{"compound": "Mg₃Ag₂Al₇", "space_group": "R-3m", "method": "r2SCAN", "average Mg Bader charge [e]": 1.56, "average Ag Bader charge [e]": -1.57, "average Al Bader charge [e]": -0.22}
{"compound": "YZnIn", "space_group": "P-6m2", "method": "r2SCAN", "average Y Bader charge [e]": 1.55, "average Zn Bader charge [e]": -0.65, "average In Bader charge [e]": -0.90}